DFT results

crystal	space group	case	experiment	method	remark	surface energy σ [J/m^2]
rock-salt HfC	Fm$\bar{3}$m	(0 0 1) slab, 6.9 Å film	HfC (phase not stated): mean surface energy 1.825 J/m² (1773 K, multiphase equilibrium)	PBE	-	1.94
WC-type NbN	P-6m2	(11-20) surface, 5.9 Å film	-	PBE	-	2.80
isoferroplatinum (Pt$_{3}$Fe)	-	(1 1 1) slab, 8.9 Å film	-	r2SCAN	not the ground state; doubtful: it includes the strain energy of another functional's geometry	1.71
C40 MoSi$_{2}$	-	(0001) slab, 10.9 Å film	-	PBEsol	-	2.29
Al$_{2}$NP	R$\bar{3}$m	(11$\bar{2}$0) slab, 9.4 Å film	-	PET-OMat-S (machine-learned potential)	-	0.22
Pb$_{2}$SSe	P3m1	(11$\bar{2}$0) slab, 4.2 Å film	-	optB88-vdW	doubtful: it includes the strain energy of another functional's geometry	0.40
CdAs	Pbca	(0 1 0) slab, 7.8 Å film	-	PBE+D3	doubtful: it includes the strain energy of another functional's geometry	0.75
Sb$_{2}$Te$_{3}$	Immm	(0 1 0) slab, 6.3 Å film	-	PBEsol	-	0.24
ZnSnN$_{2}$	P$\bar{6}$m2	(11$\bar{2}$0) slab, 7.3 Å film	-	PBEsol	-	1.03
PdAu	R$\bar{3}$m	(10$\bar{1}$0) slab, 4.9 Å film	-	PET-OMAD-S (machine-learned potential)	-	1.47
TaN	P63/mmc	(10-10) surface, 5.1 Å film	-	PET-OMAD-S (machine-learned potential)	-	2.03
CoCu$_{2}$	I4/mmm	(0 0 1) slab, 11.0 Å film	-	PBE	doubtful: it includes the strain energy of another functional's geometry	1.55